Simulation summary

NiNb2Se2S4 (C2/m, No. 12), at a temperature of 600 K by r2SCAN+rVV10 → median phonon mean free path for heat conduction 43 nm, median speed of heat-carrying phonons 2.9 km s⁻¹, median relaxation time of heat-carrying phonons 12 ps
AgLaO2 (P6_3/mmc, No. 194), at a temperature of 300 K by DFT (r2SCAN) → cubic-to-harmonic force ratio in percent at classical thermal displacements 20, 4ph percentage of the scattering rate of heat-carrying modes 13, percentage of κ_lat carried by phonon coherences 1
NiFeZr2Sb2 (R3m, No. 160) by DFT (r2SCAN) → vibrational Helmholtz energy A_vib at 50 K 34 meV/atom, vibrational Helmholtz energy A_vib at 100 K 31 meV/atom, vibrational Helmholtz energy A_vib at 200 K 15 meV/atom, vibrational Helmholtz energy A_vib at 298 K -12 meV/atom, vibrational Helmholtz energy A_vib at 600 K -136 meV/atom, vibrational Helmholtz energy A_vib at 1000 K -360 meV/atom
chalcopyrite-ordered GaSb0.5As0.5 by r2SCAN and r2SCAN+rVV10 → highest polar LO phonon frequency 270 1/cm